## monoclinic HfO2 (P21/c), Si on Hf's site next to a vacancy of O, charge 0, at a 3-fold site of O, C1 symmetry
HSE06 at r2SCAN's lattice results
mean Si–O distance (defect Si to 2 O neighbours): 1.711 Å